## Ta2RuNiSn2 (110) surface (I-42d, tetragonal), 8.6 Å thick film
LAK results
theoretical band gap: 0.0 eV

## RuAgSn4 (Fmmm, orthorhombic), neutral Ag on the Ru site (AgRu), 24-atom host supercell
r²SCAN results
density of states within about 0.4 eV of the Fermi level: 0.316 states/eV per atom

## Bi4Si3O12 (I-43d), Re substituting for Bi, 1 in 8
HSE06 results
remark: doubtful
substitution energy: 3.1 eV

## AlPSe3 (R3, rhombohedral), two-dimensional (2D) nanosheet, 1-layer-thick film
r2SCAN+D3(BJ) results
remark: doubtful
electron effective mass: 0.24 electron masses